With DFT (LDA), we obtain for PtLiRbF6 (space group P312) a mean atomic volume of 15.2 Å³ per atom.
Calculations on Pt3Mo (space group Pm-3m) (-1.5% biaxial strain in the (001) plane) with PBEsol+DMFT yield a largest screened d-shell local moment in the paramagnetic phase of 0.727 μB, a maximum equal-time d-shell moment of 1.945 μB and an effective mass enhancement of 1.351.
Calculations on anti-NiAs-type niobium nitride (+3% uniaxial strain along [11-20], other dimensions held) with DFT-r2SCAN yield an average DOS within approximately ±0.2 eV of the Fermi level of 0.191 states/eV per atom, a mean Fermi speed of 4.549 10⁵ m/s, an E_strained − E_unstrained of 17.13 meV atom⁻¹ and a stress along the uniaxial loading direction (positive for tension) of 16.75 GPa.
With LDA (VWN), we obtain for InPdMn2 (space group F-43m) an average DOS within approximately ±0.2 eV of the Fermi level of 0.719 states/eV per atom, a mean Fermi speed of 3.103 10⁵ m/s, a spin polarization P close to the Fermi level of -2.02 % and a maximum local spin moment of 3.478 μB.
Calculations on LuGeSi (space group Cmcm) with DFT-PBEsol yield a D_calc of 8.225 g/cm³, a mean nearest-neighbor separation of 2.647 Å, a lattice parameter a of 3.918 Å, a cell length b of 15.15 Å, a c of 3.752 Å and a Lu-site bond length averaged over the 10 nearest neighbours of 2.915 Å.
Calculations on Ti2WGa2 (space group P4/mbm) with DFT-PBEsol yield an average DOS within approximately ±0.2 eV of the Fermi level of 0.619 states/eV per atom.
With M06-SX, we obtain for black orthorhombic cesium lead triiodide (+1.5% biaxial strain in the (001) plane) a theoretical band gap of 3.42 eV.
Calculations on MgB2GeO6 (space group R-3) (+3% shear strain between [1-100] and [0001]) with TPSS yield a theoretical band gap of 4.65 eV.